rVV10 run on ordered Ti2Mo0.5W0.5SeTe5 in Cm, -1% uniaxial deformation along [010] finished: volume = 26.7 Å^3/atom